{"compound": "rhombohedral Ga5Al2SbAs6", "space_group": "R3m, rhombohedral", "system": "under 4 GPa", "method": "PBEsol", "change in volume [%]": -5.254}